Relaxed structures from a DFT study of W on Si's site at the Si core of the Frank partial of vacancy type in SiC (P63mc)

They can include metastable forms and reference structures, such as a clean host or a free molecule. Learned potentials proposed many of the starting structures, and made any amorphous part.

The defect in the dipole's cell (C360Si359W), relaxed in r2SCAN:
720
Lattice="15.9459 -19.0004 0.0069 16.0182 19.0004 0.1043 0 0 12.3107" pbc="T T T"
C 15.936 -9.071 0.031
Si 19.473 -8.435 0.048
C 14.196 -6.485 0.049
C 21.252 -8.997 0.051
C 19.48 -6.548 0.068
Si 15.982 -5.928 0.065
Si 21.234 -5.867 0.072
C 16.03 -4.058 0.098
C 21.25 -4.002 0.089
C 10.71 -3.705 0.065
Si 17.794 -3.437 0.102
Si 12.549 -3.334 0.099
C 17.871 -1.565 0.135
Si 16.131 -0.934 0.148
Si 21.343 -0.909 0.132
C 8.988 2.864 0.118
C 19.489 3.422 0.138
Si 21.247 3.987 0.129
Si 16.031 4.056 0.142
C 10.688 5.603 0.114
Si 7.118 5.745 0.066
C 16.01 5.929 0.116
C 21.275 5.851 0.1
Si 12.458 6.372 0.115
Si 17.771 6.57 0.108
C 7.127 7.652 0.065
C 12.468 8.251 0.095
C 17.769 8.463 0.088
Si 10.66 8.678 0.086
Si 15.993 9.075 0.089
C 10.663 10.56 0.067
C 12.691 -1.51 0.179
Si 10.981 -0.869 0.23
C 16.12 0.93 0.176
C 21.252 0.917 0.237
Si 14.386 1.55 0.197
Si 19.525 1.551 0.185
C 14.292 3.409 0.155
Si 10.733 3.744 0.15
C 11.042 0.919 0.288
Si 9.223 1.024 0.395
Si 6.357 0.231 1.224
C 4.495 -0.357 1.349
C 7.999 -3.315 1.407
Si 4.459 -2.305 1.421
Si 0.803 0.324 1.438
C 25.288 0.449 1.424
C 16.786 -16.752 1.477
C 18.619 -14.2 1.523
C 13.234 -14.033 1.508
Si 15.033 -13.484 1.519
Si 20.408 -13.518 1.549
C 15.043 -11.567 1.545
C 9.729 -11.087 1.525
Si 13.287 -10.816 1.54
C 7.945 -8.382 1.503
Si 11.514 -8.142 1.541
C 6.165 -5.672 1.478
Si 7.971 -5.221 1.463
C 2.63 -2.902 1.45
Si 27.187 0.54 1.538
C 6.349 2.285 1.48
Si 2.668 2.879 1.473
C 20.402 -11.589 1.574
Si 18.609 -10.995 1.563
C 18.598 -9.096 1.58
C 13.266 -8.926 1.556
C 23.925 -8.749 1.602
Si 16.83 -8.455 1.577
Si 22.118 -8.307 1.595
C 16.844 -6.567 1.601
C 22.118 -6.439 1.608
C 11.52 -6.261 1.557
Si 18.61 -5.936 1.61
Si 13.34 -5.829 1.59
Si 23.865 -5.714 1.603
C 18.645 -4.064 1.635
C 13.398 -3.981 1.634
C 23.844 -3.894 1.603
Si 15.183 -3.416 1.643
Si 20.395 -3.403 1.635
Si 9.818 -3.009 1.607
Si 25.494 -2.976 1.599
C 29.123 -2.954 1.589
Si 24.226 -1.1 1.563
C 30.916 -0.309 1.562
C 27.368 2.53 1.581
Si 29.19 3.032 1.589
Si 8.038 3.307 1.631
Si 23.873 3.803 1.589
C 8.029 5.217 1.617
C 23.932 5.652 1.599
C 18.64 5.931 1.649
Si 25.749 6.02 1.618
Si 9.777 6.095 1.645
Si 20.415 6.507 1.637
C 9.797 7.979 1.628
Si 7.982 8.372 1.606
C 15.123 8.42 1.632
C 20.418 8.391 1.62
Si 23.992 8.729 1.613
Si 13.329 8.937 1.63
Si 18.656 9.076 1.623
C 13.32 10.837 1.61
C 18.643 10.975 1.607
Si 11.511 11.294 1.605
Si 22.202 11.418 1.603
Si 16.86 11.63 1.606
C 11.497 13.21 1.594
C 16.843 13.553 1.588
Si 13.223 14.072 1.593
Si 18.641 14.172 1.58
Si 14.983 16.748 1.568
C 15.276 -1.553 1.686
C 20.486 -1.544 1.667
Si 13.55 -0.915 1.715
Si 18.728 -0.936 1.677
C 13.566 0.927 1.746
C 18.687 0.928 1.72
Si 16.954 1.562 1.712
C 11.678 3.321 1.701
C 16.893 3.439 1.683
C 22.092 3.358 1.668
Si 13.409 3.988 1.69
Si 18.64 4.055 1.675
C 13.371 5.84 1.658
Si 15.125 6.534 1.652
C 9.95 -1.178 1.799
Si 11.827 1.506 1.801
Si 22.178 1.503 1.797
C 8.764 -0.069 2.043
C 7.283 -0.559 2.611
Si 7.182 -2.509 2.901
Si 3.571 0.306 2.923
Si 24.477 1.267 2.916
C 14.045 -16.69 3.017
Si 15.877 -16.096 3.022
Si 8.847 -7.845 3.042
C 8.833 -5.946 3.02
Si 5.314 -4.946 3.01
C 5.347 -3.002 2.97
C 1.726 -0.325 2.965
C 3.588 2.238 3.003
Si 5.406 2.908 3.028
C 15.915 -14.171 3.052
Si 17.714 -13.555 3.065
Si 12.381 -13.292 3.053
C 17.718 -11.636 3.094
C 12.384 -11.379 3.074
Si 15.943 -10.967 3.089
Si 21.265 -10.886 3.122
Si 10.637 -10.561 3.066
C 15.936 -9.072 3.109
C 21.252 -8.998 3.129
C 10.601 -8.671 3.074
Si 14.179 -8.363 3.102
Si 19.473 -8.434 3.125
Si 24.799 -8.043 3.142
C 14.196 -6.486 3.126
C 19.481 -6.547 3.146
C 24.801 -6.172 3.141
Si 15.982 -5.928 3.143
Si 21.236 -5.866 3.149
Si 10.662 -5.568 3.095
Si 26.522 -5.27 3.14
C 10.709 -3.705 3.143
Si 22.991 -3.317 3.141
C 26.495 -3.338 3.135
Si 28.163 -2.342 3.116
C 23.156 -1.423 3.123
C 28.083 -0.268 3.075
Si 29.973 0.357 3.095
C 24.7 3.096 3.107
Si 26.54 3.33 3.13
C 5.383 4.871 3.08
C 26.601 5.254 3.148
Si 7.118 5.745 3.144
Si 23.072 6.332 3.145
C 7.127 7.652 3.142
C 23.076 8.208 3.15
C 10.663 10.56 3.145
C 21.304 10.848 3.144
C 15.976 10.978 3.148
Si 14.177 11.545 3.147
Si 19.539 11.586 3.142
C 14.152 13.486 3.132
C 19.53 13.507 3.122
Si 15.932 14.183 3.125
C 15.908 16.114 3.108
Si 17.733 16.749 3.092
C 16.03 -4.059 3.176
C 21.253 -4.001 3.166
Si 17.794 -3.437 3.179
Si 12.549 -3.334 3.176
C 17.87 -1.565 3.212
Si 16.131 -0.934 3.226
Si 21.356 -0.908 3.208
C 8.988 2.864 3.196
C 14.292 3.409 3.232
C 19.49 3.422 3.215
Si 10.733 3.744 3.228
Si 21.248 3.985 3.205
Si 16.031 4.055 3.219
C 10.688 5.603 3.191
C 21.275 5.85 3.177
C 16.01 5.929 3.194
Si 12.458 6.372 3.193
Si 17.77 6.57 3.185
C 12.468 8.25 3.173
C 17.769 8.463 3.165
Si 10.66 8.678 3.164
Si 21.321 8.957 3.156
Si 15.992 9.075 3.166
C 12.691 -1.51 3.256
Si 10.981 -0.869 3.308
C 16.12 0.93 3.253
C 21.27 0.919 3.314
Si 14.387 1.55 3.274
Si 19.537 1.549 3.262
C 11.042 0.919 3.366
Si 9.223 1.023 3.473
Si 6.357 0.231 4.302
C 4.496 -0.357 4.427
Si 7.971 -5.222 4.541
C 7.999 -3.316 4.484
C 2.631 -2.903 4.528
Si 4.46 -2.305 4.499
Si 0.794 0.324 4.514
C 25.278 0.459 4.491
C 16.784 -16.753 4.555
C 18.618 -14.2 4.6
C 13.234 -14.035 4.586
Si 15.032 -13.486 4.596
Si 20.407 -13.518 4.626
C 15.042 -11.568 4.622
C 9.73 -11.093 4.6
Si 18.608 -10.996 4.64
Si 13.286 -10.819 4.617
C 13.266 -8.927 4.633
C 7.945 -8.383 4.581
Si 11.515 -8.142 4.618
C 11.52 -6.261 4.634
C 6.166 -5.672 4.556
Si 24.227 -1.096 4.637
C 30.899 -0.307 4.634
Si 27.187 0.536 4.595
C 6.349 2.285 4.558
Si 2.666 2.878 4.551
Si 14.976 16.753 4.644
C 20.401 -11.589 4.652
C 18.598 -9.096 4.658
C 23.925 -8.75 4.679
Si 16.83 -8.455 4.654
Si 22.118 -8.307 4.673
C 16.844 -6.567 4.678
C 22.118 -6.439 4.685
Si 18.61 -5.936 4.687
Si 13.34 -5.829 4.667
Si 23.866 -5.713 4.68
C 18.646 -4.064 4.712
C 13.398 -3.981 4.711
C 23.845 -3.894 4.679
Si 15.182 -3.416 4.72
Si 20.396 -3.403 4.711
Si 9.818 -3.009 4.685
Si 25.495 -2.974 4.676
C 29.113 -2.937 4.658
C 20.49 -1.544 4.742
C 27.369 2.525 4.658
Si 29.188 3.029 4.665
Si 8.038 3.307 4.709
C 22.091 3.36 4.747
Si 23.875 3.8 4.661
C 8.029 5.217 4.695
C 23.932 5.649 4.674
C 13.371 5.84 4.736
C 18.64 5.931 4.726
Si 25.752 6.008 4.688
Si 9.777 6.095 4.722
Si 15.126 6.534 4.73
Si 20.414 6.508 4.713
C 9.797 7.979 4.705
Si 7.982 8.372 4.683
C 15.123 8.42 4.709
C 20.417 8.392 4.697
Si 23.993 8.727 4.69
Si 13.329 8.937 4.707
Si 18.656 9.076 4.7
C 13.319 10.836 4.687
C 18.643 10.975 4.684
Si 11.511 11.295 4.682
Si 22.203 11.417 4.681
Si 16.86 11.63 4.683
C 11.497 13.211 4.672
C 16.844 13.553 4.666
Si 13.219 14.081 4.666
Si 18.641 14.172 4.658
C 15.276 -1.553 4.763
Si 13.55 -0.915 4.793
Si 18.73 -0.935 4.753
C 13.565 0.927 4.823
C 18.689 0.928 4.794
Si 16.955 1.562 4.788
C 11.678 3.321 4.778
C 16.893 3.439 4.76
Si 13.409 3.988 4.767
Si 18.64 4.054 4.751
C 9.95 -1.178 4.876
Si 11.827 1.506 4.879
Si 22.172 1.507 4.889
C 8.764 -0.069 5.121
C 7.283 -0.559 5.688
C 5.347 -3.002 6.048
Si 7.182 -2.509 5.979
C 1.724 -0.326 6.039
Si 3.57 0.305 5.999
Si 24.463 1.271 5.973
C 14.042 -16.691 6.096
Si 15.875 -16.097 6.099
C 15.914 -14.172 6.13
Si 17.714 -13.555 6.143
Si 12.381 -13.293 6.129
Si 10.637 -10.563 6.141
Si 8.847 -7.845 6.12
C 8.833 -5.946 6.098
Si 5.314 -4.947 6.087
C 3.587 2.237 6.081
Si 5.405 2.908 6.106
C 17.717 -11.637 6.172
C 12.384 -11.38 6.152
Si 15.943 -10.967 6.166
Si 21.265 -10.886 6.199
C 15.936 -9.073 6.186
C 21.252 -8.998 6.206
C 10.601 -8.672 6.15
Si 14.179 -8.363 6.179
Si 19.473 -8.435 6.203
Si 24.799 -8.044 6.22
C 14.196 -6.486 6.204
C 19.481 -6.547 6.223
C 24.801 -6.173 6.218
Si 15.982 -5.928 6.22
Si 21.235 -5.866 6.226
Si 10.662 -5.568 6.173
Si 26.521 -5.271 6.217
C 21.252 -4.001 6.243
C 10.709 -3.705 6.22
Si 22.989 -3.317 6.216
C 26.493 -3.34 6.214
Si 28.16 -2.343 6.194
C 23.153 -1.423 6.199
C 28.069 -0.27 6.156
Si 29.967 0.356 6.172
C 24.698 3.098 6.182
Si 26.537 3.331 6.199
C 5.383 4.871 6.158
C 26.601 5.253 6.224
Si 7.118 5.745 6.221
Si 23.072 6.332 6.22
C 7.127 7.652 6.22
C 23.076 8.208 6.226
C 17.769 8.463 6.243
Si 10.66 8.678 6.241
Si 21.32 8.957 6.233
Si 15.993 9.075 6.244
C 10.663 10.559 6.222
C 21.304 10.848 6.222
C 15.976 10.978 6.225
Si 14.177 11.545 6.221
Si 19.539 11.586 6.22
C 14.151 13.485 6.204
C 19.53 13.507 6.2
Si 15.932 14.183 6.201
C 15.907 16.113 6.182
Si 17.732 16.749 6.168
C 16.03 -4.059 6.253
Si 17.794 -3.437 6.256
Si 12.549 -3.334 6.254
C 17.87 -1.564 6.288
C 12.691 -1.51 6.334
Si 16.131 -0.934 6.302
Si 21.353 -0.91 6.285
C 16.12 0.93 6.329
Si 19.529 1.55 6.34
C 8.988 2.864 6.273
C 14.292 3.409 6.31
C 19.487 3.422 6.292
Si 10.733 3.744 6.306
Si 21.244 3.99 6.28
Si 16.031 4.055 6.297
C 10.688 5.603 6.269
C 16.01 5.929 6.271
C 21.274 5.853 6.253
Si 12.458 6.372 6.27
Si 17.771 6.57 6.263
C 12.468 8.25 6.25
Si 10.981 -0.869 6.386
C 11.042 0.919 6.443
C 21.258 0.918 6.394
Si 14.387 1.55 6.351
Si 9.223 1.024 6.55
Si 6.357 0.231 7.379
C 4.495 -0.357 7.504
C 16.784 -16.753 7.632
C 6.166 -5.672 7.633
Si 7.971 -5.222 7.618
C 7.999 -3.316 7.562
C 2.63 -2.903 7.604
Si 4.459 -2.306 7.576
Si 0.799 0.323 7.588
C 25.255 0.462 7.561
C 6.349 2.285 7.635
Si 2.667 2.878 7.629
C 18.618 -14.2 7.678
C 13.232 -14.035 7.665
Si 15.032 -13.486 7.673
Si 20.407 -13.518 7.704
C 15.042 -11.568 7.7
C 20.401 -11.589 7.73
C 9.729 -11.089 7.676
Si 18.608 -10.996 7.717
Si 13.287 -10.817 7.694
C 18.598 -9.097 7.735
C 13.266 -8.926 7.711
Si 16.83 -8.455 7.731
C 7.945 -8.382 7.658
Si 11.514 -8.142 7.695
C 11.52 -6.261 7.712
Si 13.34 -5.829 7.745
C 29.12 -2.957 7.727
Si 24.22 -1.1 7.712
C 30.906 -0.31 7.706
Si 27.161 0.548 7.654
C 27.364 2.527 7.737
Si 29.187 3.029 7.742
Si 23.87 3.804 7.734
C 11.497 13.209 7.749
C 16.843 13.552 7.742
Si 13.223 14.071 7.739
Si 18.641 14.172 7.735
Si 14.979 16.746 7.719
C 23.924 -8.75 7.757
Si 22.118 -8.307 7.75
C 16.844 -6.567 7.756
C 22.117 -6.439 7.763
Si 18.61 -5.936 7.765
Si 23.865 -5.714 7.756
C 18.645 -4.064 7.789
C 13.398 -3.981 7.789
C 23.843 -3.895 7.756
Si 15.183 -3.416 7.797
Si 20.394 -3.404 7.788
Si 9.818 -3.009 7.763
Si 25.492 -2.976 7.753
C 15.276 -1.553 7.841
C 20.484 -1.545 7.818
Si 18.726 -0.935 7.829
Si 8.038 3.307 7.786
C 16.892 3.439 7.838
C 22.085 3.366 7.822
Si 13.409 3.988 7.845
Si 18.639 4.055 7.829
C 8.029 5.217 7.773
C 23.93 5.652 7.75
C 13.371 5.84 7.813
C 18.64 5.932 7.804
Si 25.749 6.016 7.76
Si 9.777 6.095 7.8
Si 15.126 6.534 7.807
Si 20.415 6.508 7.791
C 9.797 7.979 7.783
Si 7.982 8.372 7.761
C 15.124 8.42 7.787
C 20.417 8.392 7.775
Si 23.992 8.728 7.767
Si 13.33 8.937 7.785
Si 18.656 9.076 7.778
C 13.32 10.837 7.764
C 18.643 10.975 7.762
Si 11.511 11.293 7.759
Si 22.202 11.417 7.758
Si 16.86 11.629 7.76
Si 13.55 -0.915 7.87
C 13.566 0.927 7.901
C 18.684 0.928 7.872
Si 16.951 1.562 7.866
C 11.678 3.321 7.856
C 9.95 -1.178 7.954
Si 11.827 1.506 7.956
Si 22.151 1.514 7.96
C 8.764 -0.069 8.199
C 7.283 -0.559 8.766
Si 24.404 1.288 9.016
C 5.347 -3.002 9.125
Si 7.182 -2.509 9.056
C 1.725 -0.326 9.116
Si 3.571 0.305 9.076
C 14.039 -16.692 9.174
Si 15.878 -16.095 9.177
C 15.914 -14.171 9.208
Si 17.715 -13.555 9.22
Si 12.382 -13.287 9.206
C 17.718 -11.636 9.25
C 12.385 -11.376 9.23
Si 15.944 -10.966 9.244
Si 10.636 -10.562 9.219
C 10.601 -8.672 9.228
Si 8.847 -7.845 9.197
C 8.833 -5.946 9.175
Si 5.314 -4.947 9.165
C 28.101 -0.34 9.204
Si 29.994 0.355 9.247
C 3.588 2.237 9.158
Si 5.406 2.908 9.183
C 5.383 4.871 9.236
Si 17.733 16.748 9.246
Si 21.265 -10.886 9.277
C 15.936 -9.072 9.263
C 21.252 -8.998 9.284
Si 14.179 -8.362 9.256
Si 19.473 -8.435 9.28
Si 24.798 -8.044 9.298
C 14.196 -6.486 9.281
C 19.48 -6.548 9.301
C 24.799 -6.173 9.296
Si 15.982 -5.928 9.298
Si 21.234 -5.868 9.304
Si 10.662 -5.569 9.25
Si 26.518 -5.278 9.295
C 16.03 -4.058 9.331
C 21.249 -4.003 9.321
C 10.71 -3.705 9.298
Si 17.794 -3.437 9.334
Si 12.549 -3.334 9.332
Si 22.985 -3.322 9.291
C 26.49 -3.348 9.29
Si 28.168 -2.392 9.261
C 23.138 -1.43 9.27
C 24.695 3.102 9.256
Si 26.525 3.363 9.263
C 26.599 5.272 9.297
C 10.688 5.603 9.347
Si 7.118 5.745 9.299
C 16.01 5.929 9.349
C 21.275 5.853 9.333
Si 23.073 6.332 9.3
Si 12.458 6.372 9.348
Si 17.771 6.57 9.341
C 7.127 7.652 9.297
C 23.076 8.207 9.305
C 12.468 8.251 9.328
C 17.769 8.463 9.321
Si 10.66 8.678 9.319
Si 21.321 8.957 9.311
Si 15.993 9.074 9.322
C 10.663 10.559 9.3
C 21.304 10.848 9.299
C 15.976 10.978 9.303
Si 14.177 11.544 9.3
Si 19.539 11.586 9.297
C 14.151 13.485 9.283
C 19.53 13.507 9.278
Si 15.932 14.181 9.279
C 15.908 16.112 9.26
C 17.87 -1.565 9.366
C 12.691 -1.51 9.412
Si 16.131 -0.934 9.381
Si 21.343 -0.91 9.36
C 16.119 0.93 9.408
Si 14.386 1.55 9.429
Si 19.523 1.551 9.418
C 8.988 2.864 9.351
C 14.292 3.41 9.388
C 19.487 3.423 9.371
Si 10.734 3.744 9.383
Si 21.244 3.991 9.359
Si 16.031 4.056 9.375
Si 10.981 -0.869 9.463
C 11.042 0.919 9.521
C 21.252 0.918 9.47
Si 9.223 1.024 9.628
Si 6.357 0.231 10.456
C 7.999 -3.316 10.64
C 4.495 -0.357 10.581
C 25.147 0.45 10.622
C 16.786 -16.753 10.709
C 13.238 -14.022 10.743
C 7.945 -8.382 10.736
C 6.165 -5.672 10.711
Si 7.971 -5.222 10.696
C 2.63 -2.903 10.682
Si 4.459 -2.305 10.654
Si 0.803 0.323 10.667
C 6.35 2.285 10.713
Si 2.668 2.879 10.706
C 18.619 -14.2 10.755
Si 15.037 -13.479 10.752
Si 20.408 -13.518 10.782
C 15.045 -11.564 10.778
C 20.402 -11.589 10.807
C 9.729 -11.089 10.756
Si 18.608 -10.996 10.795
Si 13.288 -10.815 10.772
C 18.598 -9.096 10.813
C 13.267 -8.925 10.789
C 23.924 -8.75 10.835
Si 16.83 -8.455 10.809
Si 22.118 -8.307 10.828
Si 11.514 -8.142 10.773
C 16.844 -6.567 10.834
C 22.118 -6.438 10.841
C 11.52 -6.261 10.789
Si 18.609 -5.936 10.843
Si 13.34 -5.829 10.822
Si 23.865 -5.711 10.836
C 23.843 -3.888 10.835
Si 9.818 -3.009 10.84
Si 25.497 -2.97 10.832
C 29.119 -2.953 10.813
Si 24.168 -1.119 10.799
C 30.912 -0.312 10.786
W 27.151 0.551 10.764
C 27.35 2.628 10.83
Si 29.201 3.048 10.822
Si 23.875 3.798 10.817
C 23.931 5.648 10.831
Si 25.748 6.017 10.845
Si 7.982 8.372 10.839
Si 23.992 8.728 10.845
C 13.32 10.836 10.843
C 18.643 10.975 10.84
Si 11.511 11.292 10.837
Si 22.202 11.417 10.836
Si 16.86 11.629 10.838
C 11.497 13.208 10.827
C 16.843 13.552 10.821
Si 13.223 14.069 10.822
Si 18.641 14.172 10.813
Si 14.981 16.745 10.798
C 18.645 -4.064 10.867
C 13.398 -3.981 10.866
Si 15.183 -3.416 10.875
Si 20.394 -3.405 10.866
C 15.276 -1.553 10.919
C 20.485 -1.545 10.897
Si 13.55 -0.915 10.948
Si 18.726 -0.935 10.909
Si 16.95 1.562 10.944
Si 8.039 3.307 10.864
C 11.678 3.321 10.934
C 16.892 3.439 10.916
C 22.089 3.362 10.9
Si 13.409 3.989 10.923
Si 18.639 4.056 10.908
C 8.029 5.217 10.85
C 13.371 5.84 10.891
C 18.64 5.932 10.882
Si 9.777 6.095 10.877
Si 15.126 6.534 10.885
Si 20.415 6.508 10.87
C 9.797 7.979 10.861
C 15.124 8.42 10.865
C 20.418 8.392 10.853
Si 13.33 8.937 10.863
Si 18.656 9.076 10.856
C 9.95 -1.178 11.032
C 13.566 0.927 10.979
C 18.682 0.928 10.951
Si 11.827 1.506 11.034
Si 22.146 1.513 11.036
C 8.765 -0.069 11.276
C 7.283 -0.559 11.843
Si 7.182 -2.509 12.134
C 14.045 -16.689 12.249
Si 5.314 -4.946 12.243
C 5.347 -3.002 12.203
C 1.726 -0.325 12.196
Si 3.571 0.306 12.155
Si 24.431 1.276 12.21
C 3.588 2.238 12.236
Si 15.88 -16.094 12.255
C 15.916 -14.17 12.285
Si 17.716 -13.554 12.298
Si 12.383 -13.284 12.288
C 17.718 -11.636 12.328
C 12.386 -11.374 12.307
Si 15.944 -10.966 12.322
Si 10.636 -10.561 12.299
C 10.601 -8.672 12.306
Si 14.179 -8.362 12.335
Si 8.847 -7.845 12.275
C 8.833 -5.946 12.253
Si 10.662 -5.568 12.328
C 28.128 -0.327 12.341
Si 30.007 0.354 12.332
Si 5.406 2.908 12.261
C 24.699 3.102 12.342
C 5.384 4.871 12.313
C 15.908 16.113 12.339
Si 17.733 16.749 12.324
Si 21.265 -10.886 12.355
Si 24.798 -8.044 12.375
C 24.8 -6.172 12.373
Si 26.521 -5.275 12.372
Si 22.985 -3.322 12.378
C 26.495 -3.342 12.369
Si 28.175 -2.385 12.362
C 23.14 -1.427 12.366
Si 26.527 3.374 12.384
C 26.598 5.278 12.391
Si 23.073 6.332 12.379
C 23.076 8.207 12.383
Si 21.321 8.957 12.389
C 21.304 10.848 12.377
C 15.976 10.978 12.381
Si 14.177 11.544 12.379
Si 19.539 11.586 12.375
C 14.151 13.484 12.364
C 19.53 13.507 12.356
Si 15.932 14.182 12.357
